First-principles data

| Crystal | Space group | Case | Method | Remark | Result | experiment |
|---|---|---|---|---|---|---|
| Ti4SnC3 | P63/mmc | - | DFT-r2SCAN | - | volume per atom 12.5 A^3/atom | - |
| LaSiO2N | C2/c | - | DFT-r2SCAN | - | total magnetic moment per atom 0.00 μB/atom | - |
| As2CaPd2 | Pccn, no. 56 | - | DFT-r2SCAN | - | volume per atom 19.0 A^3/atom | - |
| CuInPt2 | P4/mmm, no. 123 | - | DFT-r2SCAN | - | formation energy per atom -0.43 eV per atom | - |
| AlCa4Ga7O16 | Pm, no. 6 | - | DFT-r2SCAN | - | volume per atom 11.2 A^3/atom | - |
| Cs2TcO3F3 | Cmc21 | - | r2SCAN+rVV10 | - | total magnetic moment per atom 0.00 μB/atom | - |
| MgPd5Si | P4/mmm, no. 123 | - | DFT-r2SCAN | - | volume per atom 15.3 A^3/atom | - |
| BaK5Pd9Se12 | Fmm2, no. 42 | - | DFT-r2SCAN | - | density ρ 5.34 g/cc; E_hull (compound itself excluded from the hull) 34 meV atom⁻¹; crystal binding energy relative to isolated atoms 3.57 eV per atom; density of states at the Fermi energy 0.32 per eV per atom | - |
| As4HNa4Rh2 | P4/mnc, no. 128 | - | r2SCAN+rVV10 | - | volume per atom 16.9 A^3/atom | - |
| H2O4ScTl | Pm, no. 6 | - | DFT-HSE06 | - | theoretical energy band gap 3.13 eV | - |
| AlInO3 | Pnma, no. 62 | - | DFT (LDA) | - | formation energy per atom -2.62 eV per atom | - |
| MoPt8 | I4/mmm | (100) surface | DFT-r2SCAN | - | E_surf 2.08 J m⁻² | - |
| EuO4Pd3 | Pm-3n, no. 223 | - | DFT-r2SCAN | - | density ρ 8.91 g/cc; E_hull (compound itself excluded from the hull) -16 meV atom⁻¹; crystal binding energy relative to isolated atoms 4.63 eV per atom; density of states at the Fermi energy 0.77 per eV per atom | - |
| Zn4BeS5 | I-4m2 | - | DFT-HSE06 | - | theoretical minimum direct energy gap 3.81 eV | - |
| Al2KNi2O12SbSi2 | C2, no. 5 | - | r2SCAN+U | - | Wulff-averaged surface energy 0.57 J m⁻²; area fraction of the dominant facet family in the Wulff shape 75 % | - |
| Sr3Rh4 | Immm | - | DFT-PBEsol | - | bulk elastic modulus 57 GPa | - |
| germanium arsenide | Cmc21, no. 36 | - | DFT-r2SCAN | - | volume per atom 26.2 A^3/atom | - |
| Al3HO5 | Cc, no. 9 | - | DFT-r2SCAN | - | electronic dielectric permittivity εel (r2SCAN meta-GGA) 3.00 | - |
| N2TeZr2 | C2/c, no. 15 | - | DFT-r2SCAN | - | formation energy per atom -1.65 eV per atom | - |
| NaO6RhSi2 | C2/c, no. 15 | - | DFT-r2SCAN | - | shear modulus 72 GPa | - |
| Ru4Sc2SnTe | P4/mmm, no. 123 | - | DFT-r2SCAN | - | formation energy per atom -0.56 eV per atom | - |
| alpha-quartz SiO2 | P3121 | - | DFT-HSE06 | - | theoretical energy band gap 7.78 eV | band gap 9.0 eV (quartz, approximate) |
| CHfN4Sc3Zr | P63mc, no. 186 | - | DFT-r2SCAN | - | formation energy per atom -1.83 eV per atom | - |
| strontium manganate(VI) | P21/c, no. 14 | - | DFT-r2SCAN | - | density ρ 4.02 g/cc; E_hull (compound itself excluded from the hull) 21 meV atom⁻¹; crystal binding energy relative to isolated atoms 4.91 eV per atom; density of states at the Fermi energy 0.25 per eV per atom | - |
| Mg3Os2O8 | C2/m | - | DFT-r2SCAN | - | largest local moment 0.76 μ_B; Js 0.00 T; magnetic energy difference ΔE = E_other − EFM (lowest-energy other order) -138 meV per magnetic atom | - |
| Pr2S2Se | Pnma, no. 62 | - | HSE06+D3 | 4f levels left out | theoretical energy band gap 1.06 eV | - |
| brucite Mg(OH)2 | P-3m1 | - | r2SCAN+U, scaled to measurement | - | Eem(Mn²⁺) from r²SCAN+U 1.66 eV | - |
| Ga2InTe3 | C2/m, no. 12 | - | r2SCAN+rVV10 | - | formation energy per atom -0.41 eV per atom | - |
| Ba22O39Rb2Si8 | P4/m, no. 83 | - | DFT-r2SCAN | - | shear modulus 36 GPa; modulus of elasticity 94 GPa | - |
| AcO3Ti | Pm-3m, no. 221 | - | DFT-r2SCAN | - | density ρ 8.42 g/cc; E_hull (compound itself excluded from the hull) 5 meV atom⁻¹; crystal binding energy relative to isolated atoms 6.84 eV per atom; density of states at the Fermi energy 0.35 per eV per atom | - |
| CaCl4Mg | P2/m, no. 10 | - | r2SCAN+rVV10 | - | density ρ 2.36 g/cc; E_hull (compound itself excluded from the hull) 31 meV atom⁻¹; crystal binding energy relative to isolated atoms 4.03 eV per atom | - |
| η-MgZn2 | - | - | DFT-r2SCAN | - | density ρ 5.36 g/cc; E_hull (compound itself excluded from the hull) -21 meV atom⁻¹; crystal binding energy relative to isolated atoms 1.72 eV per atom; density of states at the Fermi energy 0.21 per eV per atom | MgZn2 (η', distorted Ni2In (B8_2) type, P21/m): density 4.34 g/cm³ (density from lattice constants, precipitate in Al-Zn-Mg alloy, electron diffraction) |